First-principles data

Within PBE0-D3(BJ)/SMD//B3LYP-D4, HF2⁻ attack on a WO2(OH)-OWO2OH cluster representing WO3 with W–O bond rupture in aqueous medium (3 further explicit waters, etchant at 1 mol/L, a path on which the metal first binds the new group) (remark: this method missed its lab check; the change with temperature is unreliable; the metal has fewer neighbors than in many solids, so may react far more easily than its film; the metal may hold too few waters; ωB97M-V's barriers on metals are below measured ones; forms with a further bridge, which can be much lower, were left out) is found to have a log10 k (Eyring, per bond, k in s⁻¹, 80 °C, 1 M etchant) of 5.5. 1L In2S2Se (α-In2Se3 prototype, bottom→top S-In-S-In-Se) (the polar form is the one with its fourfold metal below, uniform polarization reversal at fixed lattice, starting with the fourfold metal below and sixfold above, s is the path length over all atoms) was studied in r2SCAN+rVV10 (remark: not checked against measurements), where its electrostatic potential difference at s = 0.37 Å (top vacuum minus bottom vacuum) equals -1.40 V, its electrostatic potential difference at s = 0.74 Å (top vacuum minus bottom vacuum) equals -1.30 V, its electrostatic potential difference at s = 1.12 Å (top vacuum minus bottom vacuum) equals -1.13 V, its electrostatic potential difference at s = 1.49 Å (top vacuum minus bottom vacuum) equals -0.87 V, its electrostatic potential difference at s = 1.87 Å (top vacuum minus bottom vacuum) equals -0.54 V and its electrostatic potential difference at s = 2.26 Å (top vacuum minus bottom vacuum) equals -0.19 V. One impact of a neutral 50 eV Ar atom on Si(100)-2×1 fully covered by F-Si-Si-F dimers (incident at 75° from the normal, on a line that passes 0.63 Å from F 1.5 Å above the top and 1.83 Å from F 1.5 Å above the top, slab at 0 K) was studied in PBEsol on r2SCAN geometries (remark: not checked against measurements; an atom too slow to escape was removed all the same; one trajectory, not a mean), where its energy of the relaxed post-impact slab and all outgoing species at rest, relative to the initial slab plus the isolated projectile equals 8.64 eV. N2O* → NO* + N* on Pt(111) was studied in RPBE//rev-vdW-DF2 (remark: not checked against measurements), where its energy of reaction with all species adsorbed separately equals -0.47 eV.